Relaxed structures from a DFT study of Co at the coincidence interface of Mo(110) with N-terminated wurtzite AlN(000-1)

They can include metastable forms and reference structures, such as a clean host or a free molecule. Learned potentials proposed many of the starting structures, and made any amorphous part.

A periodic cell (Al40CoMo71N40, net moment 1.7 μB), relaxed in r2SCAN with the first 32 atoms held:
152
Lattice="-2.7286 7.7175 0 -10.9142 0 0 -1.0442 -0.6612 23.7837" pbc="T T T"
N -10.884 4.419 20.343
N -5.427 4.419 20.343
N -8.123 -0.19 20.369
N -2.667 -0.19 20.369
N -10.875 1.337 20.422
N -5.418 1.337 20.422
N -8.164 2.907 20.392
N -2.707 2.907 20.392
N -13.583 5.993 20.377
N -8.126 5.993 20.377
Al -9.059 1.349 21.027
Al -3.602 1.349 21.027
Al -11.819 2.879 21.017
Al -6.362 2.879 21.017
Al -9.093 4.477 21.002
Al -3.636 4.477 21.002
Al -11.752 5.965 21.004
Al -6.295 5.965 21.004
Al -11.789 -0.212 21.061
Al -6.333 -0.212 21.061
Mo -10.664 1.088 23.52
Mo -5.207 1.088 23.52
Mo -7.94 1.014 23.633
Mo -2.483 1.014 23.633
Mo -8.805 3.602 23.628
Mo -3.348 3.602 23.628
Mo -9.786 6.134 23.608
Mo -4.329 6.134 23.608
Mo -11.526 3.683 23.651
Mo -6.069 3.683 23.651
Mo -12.526 6.201 23.652
Mo -7.07 6.201 23.652
Mo -10.525 0.445 2.017
Mo -7.808 0.438 1.998
Mo -5.066 0.445 2.02
Mo -2.35 0.439 1.999
Mo -11.418 2.999 2.01
Mo -8.706 2.994 2.017
Mo -5.959 2.999 2.01
Mo -3.249 2.993 2.016
Mo -12.349 5.573 2.03
Mo -9.604 5.589 2.036
Mo -6.891 5.574 2.032
Mo -4.146 5.589 2.041
Mo -9.612 1.723 4.239
Mo -4.151 1.721 4.242
Mo -7.797 4.298 4.248
Mo -8.708 6.876 4.245
Mo -3.25 6.875 4.244
Mo -6.885 1.727 4.251
Mo -1.428 1.724 4.253
Mo -10.521 4.293 4.255
Mo -5.057 4.294 4.256
Mo -2.336 4.298 4.251
Mo -11.436 6.873 4.253
Mo -5.976 6.87 4.254
Mo -10.522 0.447 6.498
Mo -7.798 0.449 6.475
Mo -5.061 0.446 6.482
Mo -2.33 0.446 6.486
Mo -11.433 3.022 6.463
Mo -8.7 3.019 6.489
Mo -5.978 3.021 6.459
Mo -3.236 3.022 6.488
Mo -12.34 5.589 6.475
Mo -9.621 5.589 6.479
Mo -6.876 5.586 6.469
Mo -4.158 5.591 6.494
Mo -9.639 1.747 8.693
Mo -6.908 1.733 8.722
Mo -4.181 1.744 8.694
Mo -10.523 4.319 8.695
Mo -7.809 4.315 8.692
Mo -5.048 4.318 8.703
Mo -2.328 4.298 8.701
Mo -8.69 6.854 8.678
Mo -5.953 6.893 8.744
Mo -3.219 6.863 8.717
Mo -1.455 1.72 8.753
Mo -11.393 6.9 8.751
Co -5.12 0.43 10.596
Mo -10.528 0.417 10.904
Mo -7.756 0.513 10.863
Mo -2.28 0.49 10.884
Mo -3.444 2.904 10.929
Mo -11.513 3.021 10.906
Mo -8.839 3.079 10.891
Mo -6.113 3.067 10.898
Mo -4.06 5.499 10.907
Mo -12.19 5.637 10.897
Mo -6.715 5.605 10.905
Mo -9.464 5.663 10.957
N -6.409 -0.267 12.797
N -0.908 -0.181 12.807
N -9.042 1.314 12.762
N -3.526 1.371 12.796
N -9.073 4.391 12.873
N -3.624 4.403 12.876
N -11.763 2.9 13.023
N -6.311 2.854 12.998
N -11.843 5.93 13.015
N -6.372 5.955 12.997
Al -5.388 1.282 13.388
Al -8.179 -0.247 13.505
Al -2.709 -0.209 13.501
Al -10.871 1.355 13.496
Al -8.107 2.857 13.522
Al -2.639 2.894 13.549
Al -10.867 4.424 13.534
Al -5.421 4.407 13.513
Al -8.168 5.949 13.503
Al -13.635 5.961 13.491
N -5.395 1.306 15.329
N -8.147 -0.194 15.39
N -2.682 -0.193 15.385
N -10.855 1.327 15.384
N -8.15 2.87 15.397
N -2.689 2.887 15.421
N -10.859 4.428 15.431
N -5.408 4.42 15.412
N -13.627 5.977 15.387
N -8.16 5.964 15.389
Al -6.334 -0.203 15.982
Al -0.881 -0.2 15.998
Al -9.065 1.335 16.014
Al -3.616 1.338 15.995
Al -11.784 2.877 15.996
Al -6.321 2.855 15.964
Al -9.062 4.424 16.009
Al -3.613 4.433 16.009
Al -11.804 5.972 15.98
Al -6.34 5.968 15.975
N -11.798 -0.193 17.883
N -6.339 -0.196 17.873
N -9.078 1.345 17.9
N -3.624 1.345 17.89
N -11.804 2.871 17.891
N -6.345 2.865 17.871
N -9.064 4.434 17.892
N -3.612 4.438 17.892
N -11.803 5.981 17.872
N -6.342 5.979 17.868
Al -8.141 -0.199 18.483
Al -2.688 -0.198 18.483
Al -10.881 1.337 18.511
Al -5.424 1.335 18.505
Al -8.152 2.891 18.494
Al -2.701 2.892 18.492
Al -10.884 4.427 18.464
Al -5.43 4.424 18.46
Al -13.602 5.984 18.488
Al -8.143 5.984 18.484

A periodic cell (Al40CoMo71N40, net moment 1.9 μB), relaxed in r2SCAN with the first 32 atoms held:
152
Lattice="-2.7286 7.7175 0 -10.9142 0 0 -1.0442 -0.6612 23.7837" pbc="T T T"
N -10.884 4.419 20.343
N -5.427 4.419 20.343
N -8.123 -0.19 20.369
N -2.667 -0.19 20.369
N -10.875 1.337 20.422
N -5.418 1.337 20.422
N -8.164 2.907 20.392
N -2.707 2.907 20.392
N -13.583 5.993 20.377
N -8.126 5.993 20.377
Al -9.059 1.349 21.027
Al -3.602 1.349 21.027
Al -11.819 2.879 21.017
Al -6.362 2.879 21.017
Al -9.093 4.477 21.002
Al -3.636 4.477 21.002
Al -11.752 5.965 21.004
Al -6.295 5.965 21.004
Al -11.789 -0.212 21.061
Al -6.333 -0.212 21.061
Mo -10.664 1.088 23.52
Mo -5.207 1.088 23.52
Mo -7.94 1.014 23.633
Mo -2.483 1.014 23.633
Mo -8.805 3.602 23.628
Mo -3.348 3.602 23.628
Mo -9.786 6.134 23.608
Mo -4.329 6.134 23.608
Mo -11.526 3.683 23.651
Mo -6.069 3.683 23.651
Mo -12.526 6.201 23.652
Mo -7.07 6.201 23.652
Mo -7.796 0.446 1.999
Mo -2.341 0.447 1.999
Mo -10.513 0.453 2.018
Mo -5.055 0.453 2.02
Mo -11.407 3.007 2.01
Mo -8.694 3.001 2.017
Mo -5.948 3.007 2.01
Mo -3.238 3.002 2.019
Mo -12.338 5.582 2.028
Mo -9.591 5.596 2.04
Mo -6.879 5.58 2.033
Mo -4.136 5.597 2.04
Mo -9.589 1.735 4.24
Mo -4.134 1.734 4.246
Mo -8.687 6.886 4.245
Mo -3.231 6.888 4.244
Mo -6.864 1.737 4.257
Mo -1.409 1.737 4.252
Mo -10.499 4.306 4.255
Mo -7.773 4.31 4.254
Mo -5.041 4.306 4.258
Mo -2.318 4.309 4.251
Mo -11.414 6.885 4.254
Mo -5.96 6.884 4.256
Mo -10.497 0.465 6.495
Mo -7.761 0.466 6.479
Mo -5.034 0.46 6.491
Mo -2.306 0.463 6.481
Mo -11.402 3.039 6.457
Mo -8.671 3.037 6.491
Mo -5.947 3.038 6.47
Mo -3.214 3.039 6.489
Mo -12.31 5.612 6.465
Mo -9.582 5.612 6.492
Mo -6.843 5.601 6.482
Mo -4.135 5.611 6.485
Mo -4.148 1.743 8.705
Mo -9.6 1.762 8.686
Mo -6.864 1.752 8.744
Mo -1.424 1.753 8.73
Mo -10.488 4.344 8.695
Mo -7.759 4.323 8.705
Mo -5.007 4.329 8.726
Mo -2.277 4.349 8.665
Mo -11.359 6.921 8.745
Mo -8.649 6.884 8.709
Mo -5.905 6.912 8.742
Mo -3.195 6.892 8.714
Co -3.228 3.094 10.612
Mo -10.507 0.456 10.881
Mo -7.727 0.521 10.869
Mo -4.952 0.506 10.897
Mo -2.267 0.499 10.896
Mo -11.485 3.02 10.891
Mo -6.049 3.03 10.916
Mo -8.795 3.077 10.873
Mo -12.184 5.65 10.89
Mo -9.484 5.594 10.926
Mo -6.689 5.644 10.905
Mo -4.054 5.55 10.956
N -6.405 -0.224 12.786
N -0.939 -0.194 12.809
N -3.649 1.236 12.807
N -9.059 1.319 12.771
N -9.101 4.39 12.875
N -3.666 4.439 12.871
N -11.818 2.888 12.977
N -6.325 2.869 13.028
N -11.859 5.937 13.008
N -6.399 5.916 13.024
Al -2.741 2.857 13.401
Al -2.745 -0.259 13.523
Al -8.198 -0.239 13.498
Al -5.447 1.311 13.508
Al -10.907 1.35 13.482
Al -8.129 2.866 13.526
Al -10.907 4.412 13.515
Al -5.439 4.408 13.541
Al -8.191 5.943 13.497
Al -13.65 5.959 13.503
N -2.725 2.866 15.341
N -8.161 -0.198 15.385
N -2.698 -0.209 15.402
N -10.877 1.321 15.37
N -5.427 1.308 15.391
N -8.171 2.87 15.403
N -10.886 4.418 15.414
N -5.428 4.415 15.435
N -13.638 5.971 15.393
N -8.187 5.966 15.39
Al -6.36 -0.213 16.005
Al -0.896 -0.207 16
Al -9.088 1.333 16.007
Al -3.624 1.336 15.993
Al -11.827 2.869 15.961
Al -6.35 2.864 15.992
Al -9.09 4.42 16.004
Al -3.622 4.413 15.989
Al -11.818 5.966 15.976
Al -6.363 5.962 15.986
N -6.353 -0.201 17.887
N -0.892 -0.198 17.884
N -9.092 1.342 17.896
N -3.631 1.344 17.889
N -11.823 2.867 17.871
N -6.361 2.866 17.889
N -9.08 4.431 17.889
N -3.617 4.43 17.882
N -11.811 5.977 17.869
N -6.357 5.976 17.876
Al -8.155 -0.202 18.486
Al -2.697 -0.2 18.482
Al -10.894 1.337 18.505
Al -5.433 1.333 18.506
Al -8.167 2.889 18.495
Al -2.71 2.889 18.493
Al -10.898 4.421 18.459
Al -5.435 4.422 18.46
Al -13.61 5.978 18.483
Al -8.155 5.978 18.488

A periodic cell (Al40CoMo71N40, net moment 2 μB), relaxed in r2SCAN with the first 32 atoms held:
152
Lattice="-2.7286 7.7175 0 -10.9142 0 0 -1.0442 -0.6612 23.7837" pbc="T T T"
N -10.884 4.419 20.343
N -5.427 4.419 20.343
N -8.123 -0.19 20.369
N -2.667 -0.19 20.369
N -10.875 1.337 20.422
N -5.418 1.337 20.422
N -8.164 2.907 20.392
N -2.707 2.907 20.392
N -13.583 5.993 20.377
N -8.126 5.993 20.377
Al -9.059 1.349 21.027
Al -3.602 1.349 21.027
Al -11.819 2.879 21.017
Al -6.362 2.879 21.017
Al -9.093 4.477 21.002
Al -3.636 4.477 21.002
Al -11.752 5.965 21.004
Al -6.295 5.965 21.004
Al -11.789 -0.212 21.061
Al -6.333 -0.212 21.061
Mo -10.664 1.088 23.52
Mo -5.207 1.088 23.52
Mo -7.94 1.014 23.633
Mo -2.483 1.014 23.633
Mo -8.805 3.602 23.628
Mo -3.348 3.602 23.628
Mo -9.786 6.134 23.608
Mo -4.329 6.134 23.608
Mo -11.526 3.683 23.651
Mo -6.069 3.683 23.651
Mo -12.526 6.201 23.652
Mo -7.07 6.201 23.652
Mo -10.532 0.435 2.021
Mo -7.814 0.427 2
Mo -5.074 0.433 2.021
Mo -2.357 0.426 1.999
Mo -11.423 2.986 2.008
Mo -8.71 2.984 2.018
Mo -5.966 2.986 2.008
Mo -3.255 2.983 2.019
Mo -12.354 5.562 2.03
Mo -9.612 5.576 2.041
Mo -6.898 5.561 2.03
Mo -4.153 5.577 2.04
Mo -9.621 1.705 4.244
Mo -4.161 1.703 4.239
Mo -7.802 4.275 4.244
Mo -8.714 6.855 4.248
Mo -3.259 6.857 4.244
Mo -6.893 1.707 4.255
Mo -1.437 1.708 4.257
Mo -10.529 4.279 4.253
Mo -5.074 4.278 4.259
Mo -2.343 4.277 4.251
Mo -11.446 6.855 4.251
Mo -5.987 6.855 4.257
Mo -10.533 0.418 6.487
Mo -7.804 0.419 6.479
Mo -5.076 0.425 6.493
Mo -2.348 0.418 6.478
Mo -11.451 2.989 6.466
Mo -8.715 2.993 6.49
Mo -5.985 2.99 6.463
Mo -3.261 2.994 6.489
Mo -12.357 5.562 6.484
Mo -9.629 5.561 6.479
Mo -6.894 5.563 6.479
Mo -4.167 5.561 6.485
Mo -9.658 1.7 8.695
Mo -6.934 1.699 8.73
Mo -4.184 1.699 8.707
Mo -1.465 1.711 8.713
Mo -10.527 4.285 8.704
Mo -7.805 4.27 8.687
Mo -5.066 4.295 8.701
Mo -2.353 4.262 8.7
Mo -8.7 6.842 8.714
Mo -5.968 6.846 8.729
Mo -3.257 6.849 8.733
Mo -11.42 6.858 8.726
Co -2.348 0.46 10.774
Mo -10.598 0.346 10.871
Mo -5.155 0.388 10.87
Mo -7.771 0.463 10.879
Mo -11.553 2.965 10.901
Mo -8.865 2.957 10.906
Mo -6.083 3.002 10.907
Mo -3.448 2.981 10.93
Mo -9.56 5.48 10.89
Mo -4.064 5.485 10.928
Mo -12.206 5.597 10.88
Mo -6.756 5.6 10.864
N -6.364 -0.154 12.827
N -0.868 -0.192 12.809
N -9.014 1.351 12.775
N -3.592 1.377 12.784
N -9.074 4.415 12.872
N -3.614 4.413 12.879
N -11.777 2.884 13.01
N -6.314 2.918 13.024
N -11.814 5.948 13.006
N -6.352 5.98 12.96
Al -2.685 -0.173 13.428
Al -8.159 -0.214 13.511
Al -10.854 1.35 13.48
Al -5.402 1.379 13.496
Al -8.102 2.898 13.534
Al -2.653 2.885 13.539
Al -10.871 4.421 13.521
Al -5.414 4.45 13.523
Al -13.609 5.972 13.496
Al -8.159 5.988 13.465
N -2.675 -0.173 15.348
N -8.136 -0.181 15.391
N -10.845 1.336 15.374
N -5.394 1.343 15.387
N -8.145 2.893 15.409
N -2.686 2.894 15.412
N -10.857 4.434 15.42
N -5.402 4.447 15.419
N -13.613 5.983 15.389
N -8.155 5.989 15.367
Al -6.328 -0.188 15.991
Al -0.878 -0.19 15.982
Al -3.6 1.347 16.002
Al -9.06 1.351 16.013
Al -11.779 2.883 15.989
Al -6.324 2.892 15.989
Al -9.059 4.447 16.001
Al -3.606 4.444 16.008
Al -11.795 5.981 15.978
Al -6.334 5.999 15.962
N -11.796 -0.187 17.874
N -6.336 -0.188 17.878
N -9.075 1.353 17.9
N -3.616 1.352 17.894
N -11.801 2.878 17.886
N -6.345 2.881 17.886
N -9.062 4.447 17.887
N -3.608 4.444 17.892
N -11.798 5.988 17.871
N -6.34 5.993 17.861
Al -8.139 -0.192 18.484
Al -2.683 -0.191 18.483
Al -10.879 1.342 18.507
Al -5.42 1.345 18.505
Al -8.153 2.902 18.494
Al -2.696 2.899 18.493
Al -10.881 4.434 18.462
Al -5.427 4.438 18.461
Al -13.599 5.991 18.484
Al -8.139 5.992 18.485

A periodic cell (Al40CoMo71N40, net moment 1.7 μB), relaxed in r2SCAN with the first 32 atoms held:
152
Lattice="-2.7286 7.7175 0 -10.9142 0 0 -1.0442 -0.6612 23.7837" pbc="T T T"
N -10.884 4.419 20.343
N -5.427 4.419 20.343
N -8.123 -0.19 20.369
N -2.667 -0.19 20.369
N -10.875 1.337 20.422
N -5.418 1.337 20.422
N -8.164 2.907 20.392
N -2.707 2.907 20.392
N -13.583 5.993 20.377
N -8.126 5.993 20.377
Al -9.059 1.349 21.027
Al -3.602 1.349 21.027
Al -11.819 2.879 21.017
Al -6.362 2.879 21.017
Al -9.093 4.477 21.002
Al -3.636 4.477 21.002
Al -11.752 5.965 21.004
Al -6.295 5.965 21.004
Al -11.789 -0.212 21.061
Al -6.333 -0.212 21.061
Mo -10.664 1.088 23.52
Mo -5.207 1.088 23.52
Mo -7.94 1.014 23.633
Mo -2.483 1.014 23.633
Mo -8.805 3.602 23.628
Mo -3.348 3.602 23.628
Mo -9.786 6.134 23.608
Mo -4.329 6.134 23.608
Mo -11.526 3.683 23.651
Mo -6.069 3.683 23.651
Mo -12.526 6.201 23.652
Mo -7.07 6.201 23.652
Mo -10.53 0.437 2.021
Mo -7.814 0.43 2
Mo -5.074 0.436 2.025
Mo -2.358 0.43 2
Mo -11.422 2.99 2.012
Mo -8.712 2.987 2.02
Mo -5.966 2.99 2.013
Mo -3.256 2.988 2.018
Mo -12.353 5.564 2.034
Mo -9.609 5.58 2.042
Mo -6.896 5.564 2.034
Mo -4.155 5.581 2.041
Mo -9.614 1.709 4.242
Mo -4.16 1.708 4.248
Mo -2.348 4.285 4.249
Mo -8.716 6.862 4.248
Mo -3.261 6.864 4.249
Mo -6.895 1.716 4.259
Mo -1.439 1.718 4.255
Mo -10.525 4.281 4.263
Mo -7.802 4.285 4.256
Mo -5.071 4.282 4.263
Mo -11.442 6.86 4.256
Mo -5.988 6.86 4.26
Mo -10.535 0.43 6.489
Mo -7.796 0.424 6.49
Mo -5.082 0.432 6.493
Mo -2.348 0.422 6.484
Mo -11.448 2.999 6.455
Mo -8.71 3 6.495
Mo -5.992 3.006 6.473
Mo -3.265 3.005 6.504
Mo -12.352 5.568 6.474
Mo -9.622 5.566 6.497
Mo -6.896 5.568 6.491
Mo -4.17 5.569 6.492
Mo -9.654 1.716 8.689
Mo -6.926 1.704 8.734
Mo -4.191 1.72 8.687
Mo -1.472 1.705 8.73
Mo -10.531 4.298 8.701
Mo -5.093 4.322 8.748
Mo -2.347 4.279 8.693
Mo -8.68 6.835 8.742
Mo -3.243 6.843 8.713
Mo -11.427 6.871 8.728
Mo -5.965 6.89 8.746
Mo -7.788 4.289 8.764
Mo -10.6 0.383 10.879
Mo -5.163 0.402 10.886
Mo -7.758 0.462 10.861
Mo -2.304 0.472 10.856
Mo -6.069 2.936 10.903
Mo -11.549 2.993 10.903
Mo -8.871 2.965 10.9
Mo -3.411 3.004 10.907
Mo -9.594 5.465 10.881
Mo -4.105 5.5 10.906
Mo -12.222 5.594 10.883
Co -6.711 5.675 10.898
N -6.352 -0.183 12.795
N -0.899 -0.174 12.816
N -9.024 1.334 12.762
N -3.565 1.343 12.757
N -9.065 4.405 12.842
N -3.623 4.402 12.879
N -6.329 5.962 12.926
N -11.764 2.893 13.028
N -6.318 2.908 13.011
N -11.824 5.946 13.006
Al -8.126 5.959 13.427
Al -8.158 -0.224 13.496
Al -2.699 -0.213 13.494
Al -10.857 1.355 13.489
Al -5.402 1.366 13.475
Al -8.106 2.885 13.522
Al -2.643 2.887 13.529
Al -10.863 4.427 13.518
Al -5.417 4.439 13.514
Al -13.624 5.966 13.482
N -8.148 5.979 15.344
N -8.13 -0.184 15.378
N -2.679 -0.185 15.377
N -10.844 1.33 15.38
N -5.388 1.334 15.368
N -8.146 2.885 15.397
N -2.687 2.886 15.405
N -10.852 4.435 15.417
N -5.405 4.438 15.413
N -13.618 5.98 15.38
Al -6.323 -0.2 15.977
Al -0.872 -0.195 15.992
Al -9.056 1.345 16.01
Al -3.602 1.346 16.008
Al -11.777 2.882 15.984
Al -6.324 2.882 15.98
Al -9.055 4.443 15.994
Al -3.607 4.438 16.002
Al -11.794 5.979 15.97
Al -6.34 5.981 15.973
N -11.795 -0.19 17.878
N -6.334 -0.193 17.869
N -3.617 1.349 17.895
N -9.073 1.35 17.896
N -11.801 2.876 17.882
N -6.344 2.875 17.879
N -9.06 4.444 17.882
N -3.607 4.441 17.887
N -11.798 5.986 17.864
N -6.342 5.986 17.865
Al -8.137 -0.195 18.482
Al -2.683 -0.195 18.485
Al -10.877 1.341 18.508
Al -5.421 1.34 18.506
Al -8.152 2.899 18.494
Al -2.696 2.898 18.494
Al -10.88 4.433 18.46
Al -5.425 4.431 18.462
Al -13.597 5.988 18.485
Al -8.14 5.988 18.486

A periodic cell (Al40CoMo71N40, net moment 1.6 μB), relaxed in r2SCAN with the first 32 atoms held:
152
Lattice="-2.7286 7.7175 0 -10.9142 0 0 -1.0442 -0.6612 23.7837" pbc="T T T"
N -10.884 4.419 20.343
N -5.427 4.419 20.343
N -8.123 -0.19 20.369
N -2.667 -0.19 20.369
N -10.875 1.337 20.422
N -5.418 1.337 20.422
N -8.164 2.907 20.392
N -2.707 2.907 20.392
N -13.583 5.993 20.377
N -8.126 5.993 20.377
Al -9.059 1.349 21.027
Al -3.602 1.349 21.027
Al -11.819 2.879 21.017
Al -6.362 2.879 21.017
Al -9.093 4.477 21.002
Al -3.636 4.477 21.002
Al -11.752 5.965 21.004
Al -6.295 5.965 21.004
Al -11.789 -0.212 21.061
Al -6.333 -0.212 21.061
Mo -10.664 1.088 23.52
Mo -5.207 1.088 23.52
Mo -7.94 1.014 23.633
Mo -2.483 1.014 23.633
Mo -8.805 3.602 23.628
Mo -3.348 3.602 23.628
Mo -9.786 6.134 23.608
Mo -4.329 6.134 23.608
Mo -11.526 3.683 23.651
Mo -6.069 3.683 23.651
Mo -12.526 6.201 23.652
Mo -7.07 6.201 23.652
Mo -10.522 0.44 2.021
Mo -7.804 0.432 2.001
Mo -5.067 0.439 2.025
Mo -2.349 0.432 2
Mo -11.415 2.992 2.013
Mo -8.702 2.989 2.02
Mo -5.958 2.993 2.013
Mo -3.248 2.988 2.019
Mo -12.346 5.567 2.032
Mo -9.601 5.581 2.04
Mo -6.889 5.568 2.035
Mo -4.145 5.582 2.041
Mo -9.601 1.71 4.245
Mo -4.148 1.712 4.243
Mo -3.247 6.865 4.247
Mo -6.88 1.718 4.26
Mo -1.425 1.715 4.257
Mo -10.512 4.284 4.259
Mo -7.789 4.285 4.255
Mo -5.058 4.283 4.262
Mo -2.335 4.287 4.253
Mo -11.427 6.86 4.254
Mo -8.702 6.866 4.253
Mo -5.975 6.86 4.256
Mo -10.512 0.43 6.489
Mo -7.784 0.433 6.485
Mo -5.058 0.43 6.496
Mo -2.335 0.434 6.487
Mo -11.424 3.003 6.455
Mo -8.693 3.004 6.503
Mo -5.969 3.001 6.476
Mo -3.242 3.008 6.497
Mo -12.33 5.572 6.471
Mo -9.601 5.571 6.5
Mo -6.87 5.565 6.487
Mo -4.157 5.573 6.484
Mo -9.633 1.722 8.699
Mo -4.186 1.727 8.729
Mo -1.444 1.713 8.722
Mo -10.512 4.303 8.702
Mo -7.762 4.267 8.745
Mo -2.321 4.285 8.678
Mo -8.677 6.846 8.703
Mo -3.217 6.846 8.703
Mo -11.391 6.882 8.732
Mo -5.938 6.878 8.729
Mo -6.898 1.71 8.778
Mo -5.056 4.288 8.77
Mo -10.567 0.402 10.877
Mo -5.08 0.355 10.889
Mo -7.725 0.47 10.864
Mo -2.277 0.477 10.856
Mo -11.545 3.018 10.91
Mo -8.876 2.961 10.908
Co -6.127 2.984 10.94
Mo -3.348 2.972 10.889
Mo -9.531 5.494 10.901
Mo -4.064 5.503 10.882
Mo -12.196 5.612 10.878
Mo -6.749 5.69 10.878
N -9.038 1.344 12.748
N -3.598 1.348 12.722
N -6.374 -0.165 12.814
N -0.919 -0.168 12.815
N -6.345 2.9 12.95
N -9.087 4.413 12.867
N -3.647 4.407 12.854
N -11.783 2.904 13.031
N -6.378 5.947 13.005
N -11.843 5.958 13.007
Al -8.179 -0.213 13.495
Al -2.723 -0.216 13.486
Al -10.876 1.363 13.484
Al -5.436 1.381 13.471
Al -8.115 2.894 13.523
Al -2.665 2.897 13.52
Al -10.885 4.438 13.523
Al -5.441 4.413 13.499
Al -13.645 5.97 13.474
Al -8.177 5.975 13.479
N -8.149 -0.177 15.379
N -2.694 -0.176 15.373
N -10.857 1.335 15.375
N -5.405 1.344 15.364
N -8.156 2.89 15.398
N -2.705 2.888 15.396
N -10.869 4.44 15.422
N -5.418 4.431 15.407
N -13.635 5.983 15.375
N -8.175 5.987 15.376
Al -6.343 -0.188 15.986
Al -0.888 -0.191 15.987
Al -9.072 1.35 16.01
Al -3.618 1.35 16.006
Al -11.794 2.885 15.981
Al -6.337 2.887 15.989
Al -9.073 4.444 16.003
Al -3.622 4.441 15.998
Al -11.812 5.985 15.97
Al -6.351 5.982 15.963
N -11.803 -0.188 17.875
N -6.344 -0.187 17.874
N -9.082 1.353 17.897
N -3.627 1.352 17.894
N -11.811 2.878 17.88
N -6.353 2.878 17.884
N -9.07 4.444 17.887
N -3.615 4.443 17.884
N -11.807 5.989 17.865
N -6.348 5.988 17.86
Al -8.147 -0.192 18.484
Al -2.691 -0.193 18.483
Al -10.886 1.343 18.507
Al -5.428 1.343 18.509
Al -8.161 2.9 18.497
Al -2.704 2.9 18.494
Al -10.89 4.434 18.461
Al -5.432 4.435 18.462
Al -13.606 5.99 18.485
Al -8.146 5.991 18.484

A periodic cell (Al40CoMo71N40, net moment 2 μB), relaxed in r2SCAN with the first 32 atoms held:
152
Lattice="-2.7286 7.7175 0 -10.9142 0 0 -1.0442 -0.6612 23.7837" pbc="T T T"
N -10.884 4.419 20.343
N -5.427 4.419 20.343
N -8.123 -0.19 20.369
N -2.667 -0.19 20.369
N -10.875 1.337 20.422
N -5.418 1.337 20.422
N -8.164 2.907 20.392
N -2.707 2.907 20.392
N -13.583 5.993 20.377
N -8.126 5.993 20.377
Al -9.059 1.349 21.027
Al -3.602 1.349 21.027
Al -11.819 2.879 21.017
Al -6.362 2.879 21.017
Al -9.093 4.477 21.002
Al -3.636 4.477 21.002
Al -11.752 5.965 21.004
Al -6.295 5.965 21.004
Al -11.789 -0.212 21.061
Al -6.333 -0.212 21.061
Mo -10.664 1.088 23.52
Mo -5.207 1.088 23.52
Mo -7.94 1.014 23.633
Mo -2.483 1.014 23.633
Mo -8.805 3.602 23.628
Mo -3.348 3.602 23.628
Mo -9.786 6.134 23.608
Mo -4.329 6.134 23.608
Mo -11.526 3.683 23.651
Mo -6.069 3.683 23.651
Mo -12.526 6.201 23.652
Mo -7.07 6.201 23.652
Mo -10.531 0.43 2.021
Mo -7.813 0.425 2.001
Mo -5.074 0.429 2.019
Mo -2.356 0.424 2.001
Mo -11.424 2.983 2.01
Mo -8.714 2.98 2.018
Mo -5.965 2.983 2.007
Mo -3.255 2.98 2.019
Mo -12.355 5.559 2.032
Mo -9.611 5.574 2.04
Mo -6.897 5.558 2.032
Mo -4.153 5.574 2.04
Mo -9.62 1.699 4.24
Mo -4.161 1.699 4.244
Mo -7.799 4.27 4.25
Mo -2.346 4.273 4.25
Mo -8.716 6.851 4.245
Mo -6.896 1.7 4.25
Mo -1.435 1.701 4.258
Mo -10.529 4.271 4.261
Mo -5.071 4.271 4.26
Mo -11.447 6.849 4.256
Mo -5.987 6.848 4.252
Mo -3.26 6.85 4.253
Mo -10.536 0.41 6.492
Mo -7.806 0.41 6.477
Mo -5.074 0.41 6.493
Mo -2.349 0.41 6.488
Mo -11.453 2.984 6.468
Mo -8.713 2.981 6.492
Mo -5.984 2.983 6.461
Mo -3.253 2.982 6.488
Mo -12.357 5.549 6.487
Mo -9.63 5.552 6.48
Mo -6.897 5.554 6.472
Mo -4.173 5.552 6.491
Mo -9.657 1.691 8.696
Mo -6.933 1.686 8.734
Mo -4.197 1.702 8.7
Mo -1.47 1.687 8.73
Mo -10.518 4.274 8.696
Mo -7.805 4.259 8.684
Mo -5.088 4.271 8.686
Mo -2.366 4.267 8.719
Mo -11.418 6.845 8.736
Mo -8.696 6.827 8.701
Mo -5.95 6.843 8.748
Mo -3.24 6.832 8.752
Co -4.073 5.42 10.827
Mo -10.638 0.345 10.886
Mo -7.753 0.445 10.869
Mo -5.148 0.357 10.88
Mo -2.321 0.473 10.877
Mo -8.867 2.927 10.904
Mo -3.385 2.924 10.889
Mo -11.549 2.987 10.915
Mo -6.091 2.988 10.893
Mo -9.545 5.457 10.889
Mo -12.169 5.579 10.885
Mo -6.77 5.611 10.874
N -6.364 -0.158 12.826
N -0.895 -0.133 12.823
N -9.015 1.363 12.77
N -3.569 1.358 12.763
N -3.608 4.423 12.839
N -9.077 4.423 12.874
N -11.77 2.911 13.023
N -6.304 2.92 13.011
N -11.84 5.971 13.003
N -6.36 5.968 12.969
Al -8.167 -0.202 13.505
Al -2.698 -0.202 13.498
Al -10.853 1.379 13.495
Al -5.404 1.377 13.485
Al -8.095 2.909 13.529
Al -2.651 2.916 13.526
Al -10.877 4.448 13.523
Al -5.39 4.454 13.496
Al -13.654 5.986 13.456
Al -8.161 5.985 13.473
N -8.137 -0.17 15.387
N -2.679 -0.171 15.381
N -10.843 1.349 15.385
N -5.39 1.347 15.377
N -8.143 2.902 15.405
N -2.689 2.9 15.404
N -10.859 4.449 15.422
N -5.399 4.451 15.406
N -13.623 5.994 15.369
N -8.157 5.995 15.374
Al -6.33 -0.182 15.989
Al -0.872 -0.183 15.989
Al -9.057 1.361 16.014
Al -3.603 1.359 16.009
Al -11.781 2.895 15.987
Al -6.32 2.899 15.981
Al -9.062 4.453 16.002
Al -3.606 4.454 16
Al -11.805 5.993 15.969
Al -6.338 5.991 15.97
N -11.795 -0.183 17.877
N -6.337 -0.183 17.877
N -9.074 1.359 17.901
N -3.618 1.357 17.897
N -11.803 2.884 17.885
N -6.344 2.885 17.881
N -9.064 4.45 17.888
N -3.607 4.449 17.887
N -11.801 5.994 17.865
N -6.341 5.993 17.865
Al -8.14 -0.189 18.483
Al -2.683 -0.188 18.483
Al -10.879 1.348 18.507
Al -5.421 1.348 18.506
Al -8.152 2.906 18.494
Al -2.697 2.905 18.494
Al -10.883 4.44 18.461
Al -5.425 4.439 18.462
Al -13.599 5.995 18.485
Al -8.14 5.995 18.485
